Calculated properties

- α-cristobalite SiO<sub>2</sub>(101) surface with 4.9 single silanol groups/nm², reaction La-O-H* + TiCl4 → La-O-TiCl3* + HCl (next cycle's ligand exchange; following O-H* + LaCp3 → O-La(C5H5)2* + CpH and then O-La(C5H5)2* + H2O → O-La(C5H5)(OH)* + CpH and then O-La(C5H5)(OH)* + H2O → O-La(OH)2* + CpH; the grafted La is bonded to two O and two OH of the surface), 1.63 nm² cell: HSE06-D3(BJ)//r2SCAN+rVV10 (remark: r2SCAN+rVV10 missed its lab check on barriers; a lower path may exist; the starting surface has a lower form) E<sub>a</sub> (from the adsorbed state) 0.76 eV, energy of the transition state with respect to the infinitely separated reactants -1.23 eV, reverse activation energy relative to the adsorbed products 0.24 eV, overall kinetic barrier (largest E<sub>later</sub> − E<sub>earlier</sub> over all pairs of states, counting desorption) 0.83 eV
- clean Ge(001) 2×1, reaction Si2Cl6(g) → Si2Cl5* + Cl* (dissociative adsorption; the two halves go to facing atoms of two dimer rows) at whichever two nearby dimer atoms give the lowest path (bare Ge and bare Ge), 2.56 nm² cell: HSE06-D3(BJ)//r2SCAN+rVV10 (remark: r2SCAN+rVV10 missed its lab check on barriers) E<sub>act</sub>, measured from the start of the reaction coordinate 0.15 eV, TS energy vs. separated reactants -0.76 eV, barrier for the reverse reaction 1.02 eV, energetic span of the reaction path (largest rise from any state to a later one) 0.15 eV